DFT results

| Crystal | Case | Functional | Minimum Co-N distance from the central atom to a ligand [Å] | Longest Co–N distance from central atom to ligand [Å] | Intrinsic atomic orbital (IAO) charge of the central Co atom [e] | Atoms-in-molecules (AIM) charge of the central Co atom [e] |
|---|---|---|---|---|---|---|
| gaseous Co(nacnac)3 | nacnac: N,N'-dimethyl-2,4-pentanediiminato | PBE0-D3(BJ) | 1.952 | 1.998 | 1.17 | 1.34 |